First-principles data

compound & space group & system & theory & remark & result \\
\hline
intermetallic V$_6$PdPt & #115 & 2 + 2 superlattice & GAM & - & density of states N(E) averaged over approximately E$_F$ ± 0.4 eV 1.364 states/eV per atom \\
ZrHfCrSe & Amm2 & 1 + 1 superlattice & MS2 & doubtful: a missing or small moment may come from starting with too little spin, or none & density of states N(E) averaged over approximately E$_F$ ± 0.4 eV 0.562 states/eV per atom \\
intermetallic AgCu$_2$ & #63 & - & DFT (PBEsol) & - & density of states N(E) averaged over approximately E$_F$ ± 0.4 eV 0.306 states/eV per atom \\
TaNb2Si2 & P4/mbm & - & DFT (PBEsol) & - & density of states N(E) averaged over approximately E$_F$ ± 0.4 eV 0.555 states/eV per atom \\
intermetallic La$_2$AgAuIn$_6$ & #99 & 1 + 1 superlattice & hybrid DFT (HSE06) & doubtful: differences from other cells or methods may come from unequal k-meshes, smearings or other settings & density of states N(E) averaged over approximately E$_F$ ± 0.4 eV 0.267 states/eV per atom \\
intermetallic NbMo$_4$ & #87 & - & DFT (r2SCAN) & - & density of states N(E) averaged over approximately E$_F$ ± 0.4 eV 0.506 states/eV per atom \\
VNiSi & P63/mmc & - & DFT (PBEsol) & - & density of states N(E) averaged over approximately E$_F$ ± 0.4 eV 0.982 states/eV per atom \\
CaCu$_2$O$_3$ (calcium copper oxide) & #59 & - & TM & - & density of states N(E) averaged over approximately E$_F$ ± 0.4 eV 0.285 states/eV per atom \\
intermetallic MgIr$_2$Sn$_2$ & #59 & - & LDA (VWN) & - & density of states N(E) averaged over approximately E$_F$ ± 0.4 eV 0.413 states/eV per atom \\
intermetallic Pd$_4$CoNi & #129 & - & DFT (PBEsol) & - & density of states N(E) averaged over approximately E$_F$ ± 0.4 eV 1.242 states/eV per atom; DOS spin polarization near E$_F$ -56.93 %; maximum local spin moment 2.048 Bohr magnetons \\
CoRhIn4 & Pmmm & 2 + 2 superlattice & vdW-DF3-opt2 & - & density of states N(E) averaged over approximately E$_F$ ± 0.4 eV 0.598 states/eV per atom \\
TaNbSe$_2$S$_2$ & #6 & 2 + 2 superlattice & rev-vdW-DF2 & - & density of states N(E) averaged over approximately E$_F$ ± 0.4 eV 0.504 states/eV per atom \\
intermetallic V$_2$IrRh & #65 & 1 + 1 superlattice & DFT (PBEsol) & - & density of states N(E) averaged over approximately E$_F$ ± 0.4 eV 0.823 states/eV per atom; Hill shear modulus 110.7 GPa; Young's modulus (Voigt–Reuss–Hill average) 293.1 GPa; ν (Hill average) 0.324; v$_L$ (polycrystal) 5.848 km/s; transverse acoustic velocity v$_T$ in polycrystalline form 2.985 km/s \\
KRuO$_3$ (potassium ruthenium oxide) & #221 & - & BLYP+SOC & - & density of states N(E) averaged over approximately E$_F$ ± 0.4 eV 0.753 states/eV per atom \\
CdZn$_2$BiSb (cadmium zinc bismuth antimonide) & #156 & 1 + 1 superlattice & WC & - & density of states N(E) averaged over approximately E$_F$ ± 0.4 eV 0.322 states/eV per atom \\
Nb3TaTiMo2 & R3m & 1 + 1 superlattice & HISS & - & density of states N(E) averaged over approximately E$_F$ ± 0.4 eV 0.756 states/eV per atom \\
Mg2Pt2AlGa & P-3m1 & 2 + 2 superlattice & BEEF-vdW & - & density of states N(E) averaged over approximately E$_F$ ± 0.4 eV 0.322 states/eV per atom \\
3R-NbSe2 & R3m & - & rSCAN & - & density of states N(E) averaged over approximately E$_F$ ± 0.4 eV 0.713 states/eV per atom \\
platinum(IV) selenide & #205 & - & TASK & - & density of states N(E) averaged over approximately E$_F$ ± 0.4 eV 0.581 states/eV per atom \\
LaWN$_2$ (lanthanum tungsten nitride) & #123 & - & r2SCAN+rVV10 & - & density of states N(E) averaged over approximately E$_F$ ± 0.4 eV 0.316 states/eV per atom \\
AlB2-type MgB2 & P6/mmm & - & OFR2 & - & density of states N(E) averaged over approximately E$_F$ ± 0.4 eV 0.226 states/eV per atom \\
ordered Al$_{0.5}$Ga$_{0.5}$Te & #123 & 1 + 1 superlattice & DFT (r2SCAN) & - & density of states N(E) averaged over approximately E$_F$ ± 0.4 eV 0.379 states/eV per atom \\
intermetallic Zr$_4$Co$_4$NiPd & #59 & 2 + 2 superlattice & DFT (r2SCAN) & - & density of states N(E) averaged over approximately E$_F$ ± 0.4 eV 0.967 states/eV per atom \\
intermetallic Hf$_2$AuIn & #139 & - & DFT (PBEsol) & - & density of states N(E) averaged over approximately E$_F$ ± 0.4 eV 0.834 states/eV per atom \\